{"formula": "Ti3Ni3Pt2", "sg": "Pmmm", "xc": "r2SCAN", "electrons per atom (filled shells, Ti 3d)": 2.9, "band centre from the Fermi level (filled shells, Ti 3d) [eV]": -2.45, "electrons per atom (filled shells, Ni 3d)": 8.8, "band centre from the Fermi level (filled shells, Ni 3d) [eV]": -2.20, "electrons per atom (filled shells, Pt 5d)": 8.9, "band centre from the Fermi level (filled shells, Pt 5d) [eV]": -4.50}
{"formula": "SrNiRuB2", "sg": "I-4m2", "xc": "r2SCAN", "permittivity at 633 nm (ε1)": 1.4, "permittivity at 633 nm (ε2)": 15}
{"formula": "Sc3GeSe2", "sg": "Immm", "xc": "r2SCAN", "plasma frequency [eV]": 3.86, "rms Fermi velocity [×10⁵ m/s]": 6.13, "resistivity times mean free path [×10⁻¹⁶ Ω m²]": 20.6, "lowest plasma frequency [eV]": 3.55, "highest plasma frequency [eV]": 4.20, "resistivity times mean free path along best axis [×10⁻¹⁶ Ω m²]": 18.2}
{"formula": "GdBi2O4I", "sg": "P4/mmm", "xc": "r2SCAN shifted to the HSE06 gap", "refractive index at long wavelengths": 2.43, "electronic permittivity": 5.90, "refractive index at 589 nm": 2.58, "birefringence at long wavelengths": 0.106, "birefringence at 589 nm": 0.139, "onset of direct absorption at 1 per μm [eV]": 2.63}